Within HSE06, C9H11CuNO3 (P-1) is found to have a calculated E_gap of 4.14 eV. K4NaCe3O8 (R-3m) was studied in r2SCAN+U, where its mean atoms-in-molecules (AIM) charge on K equals 0.81 e, its mean atoms-in-molecules (AIM) charge on Na equals 0.87 e, its mean atoms-in-molecules (AIM) charge on Ce equals 2.23 e and its mean atoms-in-molecules (AIM) charge on O equals -1.35 e. Within r2SCAN+U, CaVSi2O6 (C2/c) is found to have a linear pressure coefficient of Eg of 11.0 meV/GPa, a calculated derivative of the band gap with respect to ln V of -1.23 eV, a calculated volume deformation potential of the minimum direct band gap of -1.26 eV, a d ln M/d ln V of 0.18 and a B of 111 GPa. Cs2TlYCl6 (P2_1/c) was studied in r2SCAN shifted to the HSE06 gap with spin–orbit coupling, where its threshold energy for direct absorption of 1 per micrometer equals 4.94 eV, its calculated onset energy in excess of the band gap Eg equals 0.04 eV, its threshold energy for direct absorption of 10 per micrometer equals 5.14 eV, its coefficient of direct absorption for 589 nm light equals 0.00 per μm and its ideal PCE at 0.5 μm absorber thickness (direct transitions only) equals 0.0 %. Within r2SCAN, CaAu8Sn2 (Immm) is found to have a N(EF) with SOC of 0.31 per eV per atom. Within r2SCAN+rVV10, MoSeS (P-3m1) is found to have an average atomic basin volume of molybdenum from Bader analysis of 13.1 Å3, an average atomic basin volume of selenium from Bader analysis of 23.4 Å3 and an average atomic basin volume of sulfur from Bader analysis of 21.6 Å3. AgAu5Sn6 (C2/m) was studied in r2SCAN, where its nearest-neighbour Au–Sn distance equals 2.82 angstrom and its nearest-neighbour Ag–Sn distance equals 2.92 angstrom. Within HSE06, Ba2ThIrO6 (Fm-3m) is found to have a calculated E_gap of 0.66 eV. Within r2SCAN+rVV10, C24H40FeN2O4 (P-1) is found to have a per-atom electron population of the occupied N(2p) states of 3.8, a mean energy of the filled nitrogen 2p states measured from the valence band edge of -7.91 eV, a per-atom electron population of the occupied H(1s) states of 0.7, a mean energy of the filled hydrogen 1s states measured from the valence band edge of -6.14 eV, a per-atom electron population of the occupied Fe(3d) states of 6.7 and a mean energy of the filled iron 3d states measured from the valence band edge of -0.60 eV. PbIrF7 (P-1) was studied in r2SCAN+rVV10, where its energy above hull (E_hull) equals 0.0 meV/atom, its cohesive energy (E_coh) equals 3.91 eV atom⁻¹, its density equals 7.40 g/cm^3 and its formation energy per atom including spin-orbit coupling equals -2.015 eV atom⁻¹. Within r2SCAN, Li3CeNp2Se6 (C2/m) is found to have an energy separation to the next valence band of the same spin of 0.15 eV and an energy distance to the opposite-spin VBM of 1.55 eV. LuNiSi2 (Cmcm) was studied in r2SCAN, where its absorptive part of the interband relative permittivity at 0.5 eV equals 45, its absorptive part of the interband relative permittivity at 0.75 eV equals 28, its absorptive part of the interband relative permittivity at 1 eV equals 18, its absorptive part of the interband relative permittivity at 1.25 eV equals 16, its absorptive part of the interband relative permittivity at 1.5 eV equals 16 and its absorptive part of the interband relative permittivity at 2 eV equals 16. KNbH2Cl8 (P-1) was studied in r2SCAN+rVV10, where its magnitude of the Nb quadrupole coupling constant equals 24.5 MHz, its highest zero-field quadrupole resonance frequency of the Nb nuclei equals 4.01 MHz, its principal EFG component Vzz at the H site equals 2.22 ×10²¹ V/m², its (Vxx − Vyy)/Vzz at the H site equals 0.02, its magnitude of the H quadrupole coupling constant equals 0.153 MHz and its highest zero-field quadrupole resonance frequency of the H nuclei equals 0.116 MHz. Sc5Zr3 (Pmm2) was studied in r2SCAN, where its calculated E_gap equals 0.00 eV. Within r2SCAN, Y3Mg3PdAu2 (P-62m) is found to have an absorptive part of the interband relative permittivity at 0.5 eV of 86, an absorptive part of the interband relative permittivity at 0.75 eV of 55, an absorptive part of the interband relative permittivity at 1 eV of 36, an absorptive part of the interband relative permittivity at 1.25 eV of 20, an absorptive part of the interband relative permittivity at 1.5 eV of 15 and an absorptive part of the interband relative permittivity at 2 eV of 17. Sc6AsP2Te3 (C2/m) was studied in r2SCAN (remark: metallic, and in good metals electrons carry most of the heat), where its B/G ratio equals 1.48, its longitudinal sound velocity vL equals 5.62 km s⁻¹, its speed of sound (transverse waves) equals 3.35 km s⁻¹, its average speed of sound equals 3.70 km s⁻¹, its Debye temperature (ΘD) equals 392 K and its κL,min equals 0.87 W/m-K. Within r2SCAN, Pb2Hg4O(NO3)6 (Fd-3m) is found to have a per-atom electron population of the occupied Pb(6s) states of 2.0, a mean energy of the filled lead 6s states measured from the valence band edge of -4.82 eV, a per-atom electron population of the occupied Pb(6p) states of 0.8, a mean energy of the filled lead 6p states measured from the valence band edge of -3.70 eV, a per-atom electron population of the occupied Hg(5d) states of 9.9 and a mean energy of the filled mercury 5d states measured from the valence band edge of -4.82 eV. Within r2SCAN+rVV10, RbZnPuTe3 (Cmcm) is found to have a per-atom electron population of the occupied Rb(4p) states of 6.0, a mean energy of the filled rubidium 4p states measured from the valence band edge of -11.59 eV, a per-atom electron population of the occupied Zn(3d) states of 10, a mean energy of the filled zinc 3d states measured from the valence band edge of -7.36 eV, a per-atom electron population of the occupied Pu(6d) states of 2.2 and a per-atom electron population of the occupied Pu(5f) states of 5.4. Within r2SCAN, LaFe12B6 (R-3m) is found to have a La-5d N(EF) per eV per La atom of 0.55, a La-4f N(EF) per eV per La atom of 0.054, a Fe-3d N(EF) per eV per Fe atom of 0.73 and a B-2p N(EF) per eV per B atom of 0.23. Within r2SCAN, TiTa3Nb3 (P21/m) is found to have an optical reflectivity R at 450 nm of 49 %, an optical reflectivity R at 550 nm of 46 %, an optical reflectivity R at 633 nm of 52 % and an optical reflectivity R at 650 nm of 57 %. MgZr4Cu (P4/mmm) was studied in r2SCAN, where its plasma energy ħω_p equals 2.86 eV, its rms electron group velocity at EF equals 3.25 ×10⁵ m/s, its ρ·λ equals 21.1 ×10⁻¹⁶ Ω m², its min. plasma freq. equals 1.87 eV, its largest intraband plasma frequency equals 3.25 eV and its resistivity–mean free path product along the best axis equals 16.4 ×10⁻¹⁶ Ω m². UNiSb2 (P4/nmm) was studied in r2SCAN, where its bare conduction-electron plasma energy Ep equals 2.93 eV, its smallest eigenvalue of the unscreened plasma frequency tensor equals 1.58 eV, its lowest bulk plasmon energy equals 15.84 eV, its −Re(ε)/Im(ε) at a wavelength of 633 nm equals 0.18, its percentage of solar radiation absorbed by an opaque slab equals 44 % and its visible light transmission (VLT) through a 10 nm film equals 33 %. Within r2SCAN, Ba3Zn2Si4 (C2/m) is found to have a color coordinate L* of 69, a colour parameter a* of -1, a b* value of -1 and a C* value in CIELAB color space of 1. Li2PuSbS4 (P2/m) was studied in r2SCAN shifted to the HSE06 gap, where its calculated onset energy in excess of the band gap Eg equals 0.36 eV, its threshold energy for direct absorption of 10 per micrometer equals 3.12 eV, its coefficient of direct absorption for 589 nm light equals 1.4 per μm and its ideal PCE at 0.5 μm absorber thickness (direct transitions only) equals 15.8 %. Within HSE06, K2AgYBr6 (P2_1/c) is found to have a calculated min. direct gap of 4.75 eV and a calculated Eg^SOC of 4.49 eV. CaGa2Al2 (P4/nmm) was studied in r2SCAN, where its optical reflectivity R at 450 nm equals 64 %, its optical reflectivity R at 550 nm equals 58 %, its optical reflectivity R at 633 nm equals 56 % and its optical reflectivity R at 650 nm equals 55 %. Ca(XeF2)4(AsF6)2 (P2_1) was studied in r2SCAN+rVV10, where its energy above hull (E_hull) equals 9 meV/atom, its cohesive energy (E_coh) equals 2.81 eV atom⁻¹, its density equals 3.91 g/cm^3 and its formation energy per atom including spin-orbit coupling equals -1.852 eV atom⁻¹. Within r2SCAN+rVV10, C17H17N3O4 (P1) is found to have a ΔEf of -0.26 eV atom⁻¹. Within r2SCAN+rVV10 shifted to the HSE06 gap, C9H12O8Zn (P-1) is found to have a long-wavelength refractive index of 1.70, a high-frequency dielectric constant of 2.90, a refractive index n (λ = 589 nm) of 1.75, an optical birefringence (λ → ∞) of 0.318, a birefringence value (Δn) at λ = 589 nm of 0.359 and an Abbe number (νd) of 22. Within r2SCAN shifted to the HSE06 gap, Sr3Y2O6 (I4/mmm) is found to have an ordinary index no at 589 nm (E ⊥ c) of 1.87 and a refractive index n in the crystallographic c direction at λ = 589 nm of 1.94. pyrite-type PtO2 was studied in r2SCAN, where its principal EFG component Vzz at the O site equals -21.6 ×10²¹ V/m², its (Vxx − Vyy)/Vzz at the O site equals 0.00, its magnitude of the O quadrupole coupling constant equals 13.4 MHz and its highest zero-field quadrupole resonance frequency of the O nuclei equals 4.01 MHz. Within r2SCAN, Lu3Ir3Ga8 (Immm) is found to have a nearest-neighbour Ga–Ga distance of 2.49 angstrom, a nearest-neighbour Ir–Ga distance of 2.54 angstrom, a nearest-neighbour Lu–Ir distance of 2.90 angstrom and a nearest-neighbour Lu–Ga distance of 2.98 angstrom.